DFT results

Formula & Symmetry & System & Functional & Mean atomic volume [Å^3/atom] \\
\hline
Ag-Cu-Sn compound Ag₂CuSn & No. 225 & pressurized to 4 GPa & optB88-vdW & 17.3 \\
Ta-Pd-Zn compound TaPd₅Zn₄ & No. 123 & - & DFT (PBEsol) & 14.1 \\